First-principles data

When monoclinic P21/c HfO2 doped with 6.25% Si on the cation sites (fully relaxed, single Hf30Si2O64 SQS) is calculated with r2SCAN+rVV10 (remark: not checked against measurements), the B_H is 209 GPa and the shear modulus (Voigt–Reuss–Hill average) is 96 GPa. When an O atom (bonded to 3 In at 2.03 to 2.12 Å) in a-In–Ga–Zn–O with cation ratio In:Ga:Zn = 2:1:1 (quenched, defect-free, sample ID 6) is calculated with r2SCAN (remark: such values missed their lab check; a learned potential made the glass), the NQCC C_Q for ¹⁷O is 4.14 MHz and the EFG asymmetry parameter η is 0.51. We ran PBEsol on HSE06 geometries on a vacancy–C defect pair (VN–CN) in AlN (charge +1, spin 1/2, about Cs symmetry, nucleus: Al with 2 N at 1.84 Å and 1 C at 1.85 Å, 3.47 Å from the atom with the most spin) and found that its aluminum-27 nuclear quadrupole coupling eQV_zz/h is 26.9 MHz and its Voronoi spin population of the atom is 0.059 electrons. When Si dangling bond back-bonded to one Ge, one O and one Si near the interface of HfO2/SiO2 on Si0.5Ge0.5(001) pseudomorphically strained to Si (0.7 Å into the Si0.5Ge0.5 from interface 1, the upper (001) face of Si0.5Ge0.5 against SiO2, total charge 0, reaction: Si• + H2O → Si-OH + H) is calculated with HSE06 (remark: one path at one site in one model; the molecule starts bonded to another atom; the released atom ends up bonded, not free; the products have a lower arrangement; not checked against measurements), the reaction energy, ΔE is 1.21 eV.